First-principles data

ordered InP0.5As0.5 (space group #25), neutral In-site vacancy (V_In) (site 1 of 5), 32-atom supercell, referenced to the pure elements by BEEF-vdW (remark: doubtful: it includes the strain energy of another functional's geometry) -> E_f 2.50 eV
PbCd5S3Se3 (space group #8), neutral S-site vacancy (V_S) (next to 4 Cd), 36-atom supercell, referenced to the pure elements by PBEsol (remark: doubtful: it includes the strain energy of another functional's geometry) -> E_f 2.69 eV
CuIrCl6 (space group #12), neutral Ir-site vacancy (V_Ir), 32-atom supercell, referenced to the pure elements by r2SCAN+D3(BJ) -> E_f 4.63 eV
RuAl5 (space group I4/mcm), neutral Al vacancy (2-fold site), 24-atom cell, Ru-rich by HSE06 (remark: doubtful: it includes the strain energy of another functional's geometry) -> E_f 1.94 eV
Y3Pt8Cu (space group #8), neutral Pt-site vacancy (V_Pt) (site 3 of 4), 36-atom supercell, referenced to the pure elements by HSE06 (remark: doubtful: it includes the strain energy of another functional's geometry) -> E_f 2.30 eV
LiZnBO3 (space group #2), neutral Li self-interstitial (Li_i), 48-atom supercell, referenced to the pure elements by r2SCAN-L (remark: doubtful: it includes the strain energy of another functional's geometry) -> E_f 0.85 eV
MgYSn2 (space group #121), neutral Y antisite on the Mg site (Y_Mg), 32-atom supercell, referenced to the pure elements by LDA (remark: doubtful: it includes the strain energy of another functional's geometry) -> E_f -0.85 eV
W3Ni2N (space group #213), neutral N antisite on the Ni site (N_Ni), 24-atom supercell, referenced to the pure elements by MACE-MPA-0 (machine-learned potential) -> E_f 2.89 eV
ScCuZrSe4 (space group Imma), neutral O interstitial, 28-atom cell, from the pure elements by GAM (remark: doubtful: it includes the strain energy of another functional's geometry) -> E_f -0.88 eV
CaY2SnN (space group #123), neutral Y antisite on the Ca site (Y_Ca), 30-atom supercell, referenced to the pure elements by r2SCAN -> E_f -0.04 eV
Ca2Cu4AlGe3 (space group #115), neutral Cu-site vacancy (V_Cu) (site 3 of 3), 30-atom supercell, referenced to the pure elements by SevenNet-0 (machine-learned potential) -> E_f 0.50 eV
InAlPSb (space group #25), neutral Sb antisite on the P site (Sb_P) (site 2 of 3), 24-atom supercell, referenced to the pure elements by r2SCAN -> E_f 0.71 eV
CaLa2In9 (space group P4/mmm), neutral In vacancy (site 1 of 4), 24-atom cell, from the pure elements by r2SCAN -> E_f 0.92 eV
NaAcTe2 (space group #166), neutral Na-site vacancy (V_Na), 28-atom supercell, referenced to the pure elements by r2SCAN (remark: doubtful) -> E_f 3.20 eV
TaPt3Se8 (space group P-3m1), neutral Se vacancy (site 2 of 4), 36-atom cell, from the pure elements by PET-OMAD-S (machine-learned potential) (remark: doubtful: it includes the strain energy of another functional's geometry) -> E_f 1.86 eV
ordered Hg0.5Zn0.5S (space group #6), neutral S-site vacancy (V_S) (site 2 of 6), 24-atom supercell, referenced to the pure elements by PBEsol -> E_f 1.37 eV
TaMnPt2 (space group P4/mmm), neutral Pt-on-Mn antisite, 32-atom cell, from the pure elements by SevenNet-0 (machine-learned potential) (remark: doubtful: it relaxed to a cell whose proportions differ from the given one's by over 8%) -> E_f -0.76 eV
Ta2NbMoCo12 (space group C2), neutral Co vacancy (site 3 of 6), 32-atom cell, from the pure elements by HSE06 (remark: doubtful: it includes the strain energy of another functional's geometry) -> E_f 1.26 eV
CoPt4Ni3Si4 (space group #6), neutral H in an interstitial position (H_i), 24-atom supercell, referenced to the pure elements by optB88-vdW (remark: doubtful: it includes the strain energy of another functional's geometry) -> E_f 1.15 eV
strontium hafnate (SrHfO3) (space group #167), neutral Hf antisite on the Sr site (Hf_Sr), 40-atom supercell, referenced to the pure elements by PBEsol -> E_f 4.45 eV
NbRu4CuAl4 (space group #38), neutral Ru antisite on the Al site (Ru_Al) (next to 6 Al, 2 Cu and 6 Ru), 40-atom supercell, referenced to the pure elements by r2SCAN -> E_f 2.32 eV
Hf4SnSe9Te (space group Cm), neutral Se vacancy (site 9 of 9), 30-atom cell, from the pure elements by rVV10 -> E_f 2.58 eV
Sc2Co3Pt (space group P63/mmc), neutral Co-on-Pt antisite, 36-atom cell, from the pure elements by PET-OMat-S (machine-learned potential) -> E_f 1.22 eV
Sc8SiAs3Te4 (space group #166), neutral As antisite on the Sc site (As_Sc) (next to 3 As and 3 Te), 32-atom supercell, referenced to the pure elements by LDA (remark: doubtful: it includes the strain energy of another functional's geometry) -> E_f 3.42 eV
BaFeCoP2 (space group #119), neutral Fe antisite on the Co site (Fe_Co), 25-atom supercell, referenced to the pure elements by HSE06 (remark: doubtful: it includes the strain energy of another functional's geometry) -> E_f 0.83 eV
Ta6CoSn2 (space group P31m), neutral Ta-on-Sn antisite, 27-atom cell, from the pure elements by r2SCAN -> E_f 1.21 eV
MgAg2TiSe4 (space group #82), neutral Ag antisite on the Ti site (Ag_Ti), 32-atom supercell, referenced to the pure elements by LDA (remark: doubtful: it includes the strain energy of another functional's geometry) -> E_f 4.23 eV
ZrIr2Zn (space group #225), neutral Zn antisite on the Ir site (Zn_Ir), 32-atom supercell, referenced to the pure elements by N12 (remark: doubtful: it includes the strain energy of another functional's geometry) -> E_f 1.24 eV
In4Ga2P3As3 (space group #6), neutral In antisite on the Ga site (In_Ga) (next to 1 As and 3 P), 24-atom supercell, referenced to the pure elements by HSE06 (remark: doubtful: it includes the strain energy of another functional's geometry) -> E_f 0.12 eV
PtPd2Te6 (space group P-3m1), neutral C interstitial, 36-atom cell, from the pure elements by vdW-DF3-opt1 (remark: doubtful: it includes the strain energy of another functional's geometry) -> E_f 3.95 eV
Ti3Bi (space group #5), neutral Ti-site vacancy (V_Ti) (11-fold site), Ti-rich limit, 32-atom supercell by r2SCAN+D3(BJ)-ATM (remark: doubtful: it includes the strain energy of another functional's geometry) -> E_f 2.05 eV
Hf2Ti3Al2C3 (space group #160), neutral Ti-site vacancy (V_Ti) (site 1 of 3), 40-atom supercell, referenced to the pure elements by r2SCAN+SOC (remark: doubtful: it includes the strain energy of another functional's geometry) -> E_f 6.13 eV